We ran PET-OMAD-S (machine-learned potential) on tungsten trisulphide [P6/mmm, #191] and found that its VRH shear modulus G is 38.18 GPa, its VRH-averaged elastic modulus E is 98.11 GPa, its elastic stiffness c11 is 151.4 GPa, its elastic stiffness c12 is 37.53 GPa, its elastic stiffness c13 is 25.33 GPa and its elastic stiffness c33 is 209.4 GPa.
When CdHg₂STe₂ [P3m1, #156] is calculated with r²SCAN, the VRH shear modulus G is 13.23 GPa, the VRH-averaged elastic modulus E is 36.06 GPa, the elastic stiffness c11 is 65.27 GPa, the elastic stiffness c12 is 34.00 GPa, the elastic stiffness c13 is 30.36 GPa and the elastic stiffness c33 is 73.63 GPa.
We ran PET-MAD-S 1.6 (machine-learned potential) on GeSi₄C₅ [I4̄, #82] and found that its VRH shear modulus G is 170.8 GPa, its VRH-averaged elastic modulus E is 398.9 GPa, its elastic stiffness c11 is 391.7 GPa, its elastic stiffness c12 is 84.54 GPa, its elastic stiffness c13 is 123.5 GPa and its elastic stiffness c33 is 352.5 GPa.
When Fe₆AgNi [P6̄m2, #187] is calculated with EAM (force field), the VRH shear modulus G is 36.58 GPa, the VRH-averaged elastic modulus E is 98.98 GPa, the elastic stiffness c11 is 164.5 GPa, the elastic stiffness c12 is 99.95 GPa, the elastic stiffness c13 is 69.64 GPa and the elastic stiffness c33 is 202.3 GPa.